First-principles data

KCdSb (P4/nmm), under biaxial strain of +3% in the (001) plane by DFT (PBEsol) => strain normal to the (001) plane -2.342 %
FeCoB₂ (I4̄m2), under biaxial strain of -1.5% in the (001) plane by DFT (PBE) => strain normal to the (001) plane 1.076 %